[DFT-r2SCAN] Hg2ZnO3 (Cmc21, #36), (100)-oriented surface: surface formation energy = 0.5 J/m²
[DFT-r2SCAN] Li2GeF6 (P321, #150), (01-11)-oriented surface: surface formation energy = 0.5 J/m²